Relaxed structures from a DFT study of an α-In2Se3-type monolayer of Ga2SeTe2 (Se-Ga-Te-Ga-Te from the bottom)

They can include metastable forms, forms that only their symmetry keeps from distorting, and reference structures, such as a clean host or a free molecule. Many lattices were held, and may come from another functional.

A free-standing sheet (2 Ga, 1 Se and 2 Te atoms), relaxed in r2SCAN+rVV10 with the lattice free:
5
Lattice="3.4433 -1.988 0 3.4433 1.988 0 0 0 21" pbc="T T F"
Se 0 0 7.121
Ga 2.296 0 8.168
Te 2.296 0 10.721
Ga 4.591 0 12.458
Te 0 0 13.879

A free-standing sheet (2 Ga, 1 Se and 2 Te atoms), relaxed in r2SCAN+rVV10:
5
Lattice="3.4433 -1.988 0 3.4433 1.988 0 0 0 21" pbc="T T F"
Se 5.509 0 7.359
Ga 0.918 0 8.503
Te 3.214 0 10.476
Ga 5.509 0 12.368
Te 0.918 0 13.794

A free-standing sheet (2 Ga, 1 Se and 2 Te atoms), relaxed in r2SCAN+rVV10:
5
Lattice="3.4433 -1.988 0 3.4433 1.988 0 0 0 21" pbc="T T F"
Se 1.039 0.141 7.088
Ga 3.378 0.152 8.137
Te 2.363 -0.244 10.439
Ga 3.515 -0.024 12.701
Te 5.774 -0.025 14.014

A free-standing sheet (2 Ga, 1 Se and 2 Te atoms), relaxed in r2SCAN+rVV10:
5
Lattice="3.4433 -1.988 0 3.4433 1.988 0 0 0 21" pbc="T T F"
Se 5.046 0.785 7.123
Ga 3.897 -1.204 8.313
Te 2.753 0.795 10.058
Ga 2.76 0.806 12.595
Te 5.056 0.806 13.889

A free-standing sheet (2 Ga, 1 Se and 2 Te atoms), relaxed in r2SCAN+rVV10:
5
Lattice="3.4433 -1.988 0 3.4433 1.988 0 0 0 21" pbc="T T F"
Se 6.465 0 7.152
Ga 1.875 0 8.198
Te 2.352 0 10.701
Ga 5.005 0 12.521
Te 0.372 0 13.928

A free-standing sheet (2 Ga, 1 Se and 2 Te atoms), relaxed in r2SCAN+rVV10:
5
Lattice="3.4433 -1.988 0 3.4433 1.988 0 0 0 21" pbc="T T F"
Se 2.755 0 7.128
Ga 5.05 0 8.169
Te 5.05 0 10.718
Ga 2.755 0 12.457
Te 0.459 0 13.875

A free-standing sheet (2 Ga, 1 Se and 2 Te atoms), relaxed in r2SCAN+rVV10 with the lattice free:
5
Lattice="3.3482 -1.9331 0 3.3482 1.9331 0 0 0 21" pbc="T T F"
Se 5.357 0 7.309
Ga 0.893 0 8.485
Te 3.125 0 10.493
Ga 5.357 0 12.349
Te 0.893 0 13.865

A free-standing sheet (2 Ga, 1 Se and 2 Te atoms), relaxed in r2SCAN+rVV10 with the lattice free:
5
Lattice="3.4814 -2.0103 0 3.4744 1.9969 0 0 0 21" pbc="T T F"
Se 3.083 -1.019 7.126
Ga 1.905 1.032 8.159
Te 2.063 -0.06 10.458
Ga 5.163 -0.978 12.73
Te 4.016 0.992 14.027

A free-standing sheet (2 Ga, 1 Se and 2 Te atoms), relaxed in r2SCAN+rVV10 with the lattice free:
5
Lattice="3.4663 -2.0098 0 3.4665 2.0102 0 0 0 21" pbc="T T F"
Se 2.807 -1.17 7.126
Ga 1.62 0.875 8.16
Te 2.492 0.198 10.458
Ga 5.195 -0.94 12.73
Te 4.063 1.038 14.026

A free-standing sheet (2 Ga, 1 Se and 2 Te atoms), relaxed in r2SCAN+rVV10 with the lattice free:
5
Lattice="3.4649 -1.9739 0 3.4649 1.9739 0 0 0 21" pbc="T T F"
Se 6.508 0 7.151
Ga 1.883 0 8.198
Te 2.368 0 10.699
Ga 5.042 0 12.524
Te 0.369 0 13.928

A free-standing sheet (2 Ga, 1 Se and 2 Te atoms), relaxed in r2SCAN+rVV10 with the lattice free:
5
Lattice="3.4479 -1.9906 0 3.4479 1.9906 0 0 0 21" pbc="T T F"
Se 2.758 0 7.13
Ga 5.057 0 8.169
Te 5.057 0 10.719
Ga 2.758 0 12.456
Te 0.46 0 13.873

A free-standing sheet (2 Ga, 1 Se and 2 Te atoms), relaxed in r2SCAN+rVV10 with the lattice free:
5
Lattice="3.449 -1.9913 0 3.449 1.9913 0 0 0 21" pbc="T T F"
Se 5.058 0.797 7.261
Ga 3.909 -1.195 8.45
Te 2.759 0.797 10.192
Ga 2.759 0.797 12.73
Te 5.058 0.797 14.02

A free-standing sheet (2 Ga, 1 Se and 2 Te atoms), relaxed in r2SCAN+rVV10 while held at one point of the path of reversal:
5
Lattice="3.4433 -1.988 0 3.4433 1.988 0 0 0 21" pbc="T T F"
Se 5.509 0 7.357
Ga 0.918 0 8.521
Te 3.214 0 10.431
Ga 5.509 0 12.398
Te 0.918 0 13.794

A free-standing sheet (2 Ga, 1 Se and 2 Te atoms), relaxed in r2SCAN+rVV10 while held at one point of the path of reversal:
5
Lattice="3.4433 -1.988 0 3.4433 1.988 0 0 0 21" pbc="T T F"
Se 2.755 -1.144 7.114
Ga 1.575 0.881 8.167
Te 2.482 0.19 10.447
Ga 5.193 -0.942 12.731
Te 4.064 1.015 14.041

A free-standing sheet (2 Ga, 1 Se and 2 Te atoms), relaxed in r2SCAN with the lattice free:
5
Lattice="3.4606 -1.998 0 3.4606 1.998 0 0 0 21" pbc="T T F"
Se 0 0 7.224
Ga 2.307 0 8.265
Te 2.307 0 10.823
Ga 4.614 0 12.563
Te 0 0 13.979

A free-standing sheet (2 Ga, 1 Se and 2 Te atoms), relaxed in r2SCAN:
5
Lattice="3.4606 -1.998 0 3.4606 1.998 0 0 0 21" pbc="T T F"
Se 5.537 0 7.357
Ga 0.923 0 8.496
Te 3.23 0 10.473
Ga 5.537 0 12.381
Te 0.923 0 13.794

A free-standing sheet (2 Ga, 1 Se and 2 Te atoms), relaxed in r2SCAN:
5
Lattice="3.4606 -1.998 0 3.4606 1.998 0 0 0 21" pbc="T T F"
Se 1.066 0.119 7.081
Ga 3.417 0.13 8.122
Te 2.397 -0.235 10.432
Ga 3.5 -0.006 12.72
Te 5.771 -0.008 14.024

A free-standing sheet (2 Ga, 1 Se and 2 Te atoms), relaxed in r2SCAN:
5
Lattice="3.4606 -1.998 0 3.4606 1.998 0 0 0 21" pbc="T T F"
Se 5.076 0.792 7.125
Ga 3.922 -1.207 8.311
Te 2.768 0.799 10.057
Ga 2.769 0.807 12.6
Te 5.076 0.807 13.887

A free-standing sheet (2 Ga, 1 Se and 2 Te atoms), relaxed in r2SCAN:
5
Lattice="3.4606 -1.998 0 3.4606 1.998 0 0 0 21" pbc="T T F"
Se 6.51 0 7.149
Ga 1.898 0 8.187
Te 2.337 0 10.702
Ga 5.031 0 12.532
Te 0.373 0 13.931

A free-standing sheet (2 Ga, 1 Se and 2 Te atoms), relaxed in r2SCAN:
5
Lattice="3.4606 -1.998 0 3.4606 1.998 0 0 0 21" pbc="T T F"
Se 2.769 0 7.129
Ga 5.076 0 8.164
Te 5.076 0 10.72
Ga 2.769 0 12.461
Te 0.461 0 13.874

A free-standing sheet (2 Ga, 1 Se and 2 Te atoms), relaxed in r2SCAN with the lattice free:
5
Lattice="3.3633 -1.9418 0 3.3633 1.9418 0 0 0 21" pbc="T T F"
Se 5.381 0 7.305
Ga 0.897 0 8.475
Te 3.139 0 10.493
Ga 5.381 0 12.361
Te 0.897 0 13.867

A free-standing sheet (2 Ga, 1 Se and 2 Te atoms), relaxed in r2SCAN with the lattice free:
5
Lattice="3.489 -2.0226 0 3.487 2.0193 0 0 0 21" pbc="T T F"
Se 2.847 -1.159 7.12
Ga 1.653 0.897 8.143
Te 2.475 0.199 10.458
Ga 5.221 -0.966 12.746
Te 4.08 1.022 14.033

A free-standing sheet (2 Ga, 1 Se and 2 Te atoms), relaxed in r2SCAN with the lattice free:
5
Lattice="3.4868 -1.9824 0 3.4868 1.9824 0 0 0 21" pbc="T T F"
Se 6.551 0 7.149
Ga 1.898 0 8.187
Te 2.359 0 10.698
Ga 5.085 0 12.535
Te 0.379 0 13.931

A free-standing sheet (2 Ga, 1 Se and 2 Te atoms), relaxed in r2SCAN with the lattice free:
5
Lattice="3.4651 -2.0006 0 3.4651 2.0006 0 0 0 21" pbc="T T F"
Se 2.772 0 7.132
Ga 5.082 0 8.165
Te 5.082 0 10.72
Ga 2.772 0 12.46
Te 0.462 0 13.872

A free-standing sheet (2 Ga, 1 Se and 2 Te atoms), relaxed in r2SCAN with the lattice free:
5
Lattice="3.4666 -2.0014 0 3.4666 2.0014 0 0 0 21" pbc="T T F"
Se 5.084 0.801 7.263
Ga 3.929 -1.201 8.447
Te 2.773 0.801 10.19
Ga 2.773 0.801 12.734
Te 5.084 0.801 14.018

A free-standing sheet (2 Ga, 1 Se and 2 Te atoms), relaxed in r2SCAN while held at one point of the path of reversal:
5
Lattice="3.4606 -1.998 0 3.4606 1.998 0 0 0 21" pbc="T T F"
Se 5.537 0 7.355
Ga 0.923 0 8.511
Te 3.23 0 10.431
Ga 5.537 0 12.407
Te 0.923 0 13.796

A free-standing sheet (2 Ga, 1 Se and 2 Te atoms), relaxed in r2SCAN while held at one point of the path of reversal:
5
Lattice="3.4606 -1.998 0 3.4606 1.998 0 0 0 21" pbc="T T F"
Se 2.785 -1.134 7.107
Ga 1.598 0.899 8.151
Te 2.478 0.206 10.446
Ga 5.212 -0.97 12.747
Te 4.077 0.998 14.049

A free-standing sheet (2 Ga, 1 Se and 2 Te atoms), relaxed in PBEsol with the lattice free:
5
Lattice="3.4098 -1.9687 0 3.4098 1.9687 0 0 0 21" pbc="T T F"
Se 0 0 7.191
Ga 2.273 0 8.259
Te 2.273 0 10.825
Ga 4.546 0 12.564
Te 0 0 14.015

A free-standing sheet (2 Ga, 1 Se and 2 Te atoms), relaxed in PBEsol:
5
Lattice="3.4098 -1.9687 0 3.4098 1.9687 0 0 0 21" pbc="T T F"
Se 5.456 0 7.363
Ga 0.909 0 8.52
Te 3.183 0 10.489
Ga 5.456 0 12.319
Te 0.909 0 13.809

A free-standing sheet (2 Ga, 1 Se and 2 Te atoms), relaxed in PBEsol:
5
Lattice="3.4098 -1.9687 0 3.4098 1.9687 0 0 0 21" pbc="T T F"
Se 0.13 0.045 7.095
Ga 2.404 0.043 8.163
Te 2.256 0.015 10.723
Ga 4.428 -0.05 12.472
Te 6.695 -0.052 13.916

A free-standing sheet (2 Ga, 1 Se and 2 Te atoms), relaxed in PBEsol:
5
Lattice="3.4098 -1.9687 0 3.4098 1.9687 0 0 0 21" pbc="T T F"
Se 5.002 0.786 7.111
Ga 3.865 -1.183 8.313
Te 2.728 0.788 10.042
Ga 2.727 0.788 12.585
Te 5.001 0.788 13.901

A free-standing sheet (2 Ga, 1 Se and 2 Te atoms), relaxed in PBEsol:
5
Lattice="3.4098 -1.9687 0 3.4098 1.9687 0 0 0 21" pbc="T T F"
Se 6.493 0 7.124
Ga 1.95 0 8.19
Te 2.294 0 10.726
Ga 4.87 0 12.519
Te 0.305 0 13.941

A free-standing sheet (2 Ga, 1 Se and 2 Te atoms), relaxed in PBEsol:
5
Lattice="3.4098 -1.9687 0 3.4098 1.9687 0 0 0 21" pbc="T T F"
Se 2.728 0 7.092
Ga 5.001 0 8.159
Te 5.001 0 10.718
Ga 2.728 0 12.46
Te 0.455 0 13.91

A free-standing sheet (2 Ga, 1 Se and 2 Te atoms), relaxed in PBEsol with the lattice free:
5
Lattice="3.3238 -1.919 0 3.3238 1.919 0 0 0 21" pbc="T T F"
Se 5.318 0 7.306
Ga 0.886 0 8.499
Te 3.102 0 10.495
Ga 5.318 0 12.327
Te 0.886 0 13.873

A free-standing sheet (2 Ga, 1 Se and 2 Te atoms), relaxed in PBEsol with the lattice free:
5
Lattice="3.4046 -1.9889 0 3.4016 1.9836 0 0 0 21" pbc="T T F"
Se 6.502 0.106 7.128
Ga 1.975 0.109 8.188
Te 2.269 -0.013 10.728
Ga 4.84 -0.101 12.52
Te 0.296 -0.113 13.937

A free-standing sheet (2 Ga, 1 Se and 2 Te atoms), relaxed in PBEsol with the lattice free:
5
Lattice="3.4301 -1.992 0 3.4318 1.995 0 0 0 21" pbc="T T F"
Se 2.764 -1.225 7.137
Ga 1.594 0.81 8.188
Te 2.517 0.131 10.476
Ga 5.128 -0.836 12.685
Te 4.009 1.127 14.013

A free-standing sheet (2 Ga, 1 Se and 2 Te atoms), relaxed in PBEsol with the lattice free:
5
Lattice="3.4015 -1.9863 0 3.4015 1.9863 0 0 0 21" pbc="T T F"
Se 6.506 0 7.128
Ga 1.981 0 8.188
Te 2.266 0 10.733
Ga 4.832 0 12.516
Te 0.289 0 13.935

A free-standing sheet (2 Ga, 1 Se and 2 Te atoms), relaxed in PBEsol with the lattice free:
5
Lattice="3.4121 -1.97 0 3.4121 1.97 0 0 0 21" pbc="T T F"
Se 2.73 0 7.093
Ga 5.004 0 8.159
Te 5.004 0 10.719
Ga 2.73 0 12.459
Te 0.455 0 13.908

A free-standing sheet (2 Ga, 1 Se and 2 Te atoms), relaxed in PBEsol with the lattice free:
5
Lattice="3.4367 -1.9842 0 3.4367 1.9842 0 0 0 21" pbc="T T F"
Se 5.04 0.794 7.266
Ga 3.895 -1.19 8.461
Te 2.749 0.794 10.181
Ga 2.749 0.794 12.726
Te 5.04 0.794 14.028

A free-standing sheet (2 Ga, 1 Se and 2 Te atoms), relaxed in PBEsol while held at one point of the path of reversal:
5
Lattice="3.4098 -1.9687 0 3.4098 1.9687 0 0 0 21" pbc="T T F"
Se 5.456 0 7.355
Ga 0.909 0 8.541
Te 3.183 0 10.424
Ga 5.456 0 12.371
Te 0.909 0 13.808

A free-standing sheet (2 Ga, 1 Se and 2 Te atoms), relaxed in PBEsol while held at one point of the path of reversal:
5
Lattice="3.4098 -1.9687 0 3.4098 1.9687 0 0 0 21" pbc="T T F"
Se 2.663 -1.2 7.052
Ga 1.492 0.822 8.137
Te 2.516 0.111 10.374
Ga 5.183 -0.836 12.617
Te 4.058 1.103 13.962

A free-standing sheet (2 Ga, 1 Se and 2 Te atoms), relaxed in LDA with the lattice free:
5
Lattice="3.3764 -1.9494 0 3.3764 1.9494 0 0 0 21" pbc="T T F"
Se 0 0 7.214
Ga 2.251 0 8.271
Te 2.251 0 10.82
Ga 4.502 0 12.551
Te 0 0 13.999

A free-standing sheet (2 Ga, 1 Se and 2 Te atoms), relaxed in LDA:
5
Lattice="3.3764 -1.9494 0 3.3764 1.9494 0 0 0 21" pbc="T T F"
Se 5.402 0 7.386
Ga 0.9 0 8.536
Te 3.151 0 10.488
Ga 5.402 0 12.302
Te 0.9 0 13.788

A free-standing sheet (2 Ga, 1 Se and 2 Te atoms), relaxed in LDA:
5
Lattice="3.3764 -1.9494 0 3.3764 1.9494 0 0 0 21" pbc="T T F"
Se 3.38 1.945 7.114
Ga 2.255 -0.005 8.171
Te 2.251 0.001 10.72
Ga 4.498 0.005 12.449
Te 3.372 -1.945 13.899

A free-standing sheet (2 Ga, 1 Se and 2 Te atoms), relaxed in LDA:
5
Lattice="3.3764 -1.9494 0 3.3764 1.9494 0 0 0 21" pbc="T T F"
Se 4.953 0.78 7.133
Ga 3.827 -1.169 8.328
Te 2.701 0.781 10.048
Ga 2.7 0.779 12.572
Te 4.952 0.779 13.879

A free-standing sheet (2 Ga, 1 Se and 2 Te atoms), relaxed in LDA:
5
Lattice="3.3764 -1.9494 0 3.3764 1.9494 0 0 0 21" pbc="T T F"
Se 6.418 0 7.15
Ga 1.919 0 8.206
Te 2.282 0 10.72
Ga 4.83 0 12.503
Te 0.307 0 13.921

A free-standing sheet (2 Ga, 1 Se and 2 Te atoms), relaxed in LDA:
5
Lattice="3.3764 -1.9494 0 3.3764 1.9494 0 0 0 21" pbc="T T F"
Se 2.701 0 7.112
Ga 4.952 0 8.171
Te 4.952 0 10.711
Ga 2.701 0 12.442
Te 0.45 0 13.887

A free-standing sheet (2 Ga, 1 Se and 2 Te atoms), relaxed in LDA with the lattice free:
5
Lattice="3.2974 -1.9038 0 3.2974 1.9038 0 0 0 21" pbc="T T F"
Se 5.276 0 7.332
Ga 0.879 0 8.515
Te 3.078 0 10.495
Ga 5.276 0 12.31
Te 0.879 0 13.848

A free-standing sheet (2 Ga, 1 Se and 2 Te atoms), relaxed in LDA with the lattice free:
5
Lattice="3.3686 -1.9832 0 3.3502 1.9512 0 0 0 21" pbc="T T F"
Se 3.185 1.739 7.144
Ga 2.085 -0.23 8.197
Te 2.193 0.045 10.725
Ga 4.654 0.166 12.508
Te 3.561 -1.794 13.925

A free-standing sheet (2 Ga, 1 Se and 2 Te atoms), relaxed in LDA with the lattice free:
5
Lattice="3.3855 -1.9655 0 3.3906 1.9741 0 0 0 21" pbc="T T F"
Se 2.748 -1.249 7.156
Ga 1.596 0.759 8.208
Te 2.491 0.108 10.493
Ga 5.041 -0.77 12.656
Te 3.935 1.172 13.987

A free-standing sheet (2 Ga, 1 Se and 2 Te atoms), relaxed in LDA with the lattice free:
5
Lattice="3.3071 -1.9327 0 3.3071 1.9327 0 0 0 21" pbc="T T F"
Se 5.468 0 7.317
Ga 1.055 0 8.469
Te 2.787 0 10.512
Ga 5.286 0 12.358
Te 0.837 0 13.843

A free-standing sheet (2 Ga, 1 Se and 2 Te atoms), relaxed in LDA with the lattice free:
5
Lattice="3.3806 -1.9518 0 3.3806 1.9518 0 0 0 21" pbc="T T F"
Se 2.705 0 7.115
Ga 4.958 0 8.171
Te 4.958 0 10.712
Ga 2.705 0 12.441
Te 0.451 0 13.884

A free-standing sheet (2 Ga, 1 Se and 2 Te atoms), relaxed in LDA with the lattice free:
5
Lattice="3.4056 -1.9662 0 3.4056 1.9662 0 0 0 21" pbc="T T F"
Se 4.995 0.786 7.291
Ga 3.86 -1.18 8.478
Te 2.724 0.786 10.188
Ga 2.724 0.786 12.714
Te 4.995 0.786 14.006

A free-standing sheet (2 Ga, 1 Se and 2 Te atoms), relaxed in LDA while held at one point of the path of reversal:
5
Lattice="3.3764 -1.9494 0 3.3764 1.9494 0 0 0 21" pbc="T T F"
Se 5.402 0 7.377
Ga 0.9 0 8.56
Te 3.151 0 10.422
Ga 5.402 0 12.355
Te 0.9 0 13.786

A free-standing sheet (2 Ga, 1 Se and 2 Te atoms), relaxed in LDA while held at one point of the path of reversal:
5
Lattice="3.3764 -1.9494 0 3.3764 1.9494 0 0 0 21" pbc="T T F"
Se 2.627 -1.198 7.08
Ga 1.47 0.8 8.155
Te 2.504 0.112 10.376
Ga 5.135 -0.817 12.597
Te 4.021 1.103 13.934

A free-standing sheet (8 Ga, 4 Se and 8 Te atoms), loosely relaxed in r2SCAN+rVV10:
20
Lattice="6.8865 -3.9759 0 6.8865 3.9759 0 0 0 21" pbc="T T F"
Se 6.646 -3.331 6.337
Se 3.26 -1.365 6.29
Se 6.674 0.809 6.539
Se 10.37 -1.37 6.776
Ga 5.692 -1.279 7.104
Ga 1.971 0.637 7.154
Ga 8.921 0.619 7.245
Ga 10.806 -1.498 9.227
Te 5.352 -1.746 9.75
Te 2.363 0.359 9.766
Te 9.211 0.533 9.913
Ga 7.811 -1.596 10.468
Te 6.082 2.45 10.697
Ga 5.359 0.071 11.731
Te 7.285 -1.275 13.028
Ga 4.993 2.786 13.249
Te 3.477 0.708 13.343
Ga 8.506 0.902 13.726
Te 10.979 1.109 13.959
Te 7.168 2.777 14.69

A free-standing sheet (4 Ga, 2 Se and 4 Te atoms), loosely relaxed in r2SCAN+rVV10:
10
Lattice="3.4433 -1.988 0 6.8865 3.9759 0 0 0 21" pbc="T T F"
Se 3.757 2.151 6.965
Se 3.747 -1.585 7.177
Ga 6.147 2.291 7.19
Ga 3.432 -1.365 9.494
Te 2.464 0.965 10.309
Te 5.462 2.694 10.398
Ga 2.428 0.676 12.87
Ga 5.945 2.685 12.87
Te 4.74 0.699 14.132
Te 8.217 2.674 14.193
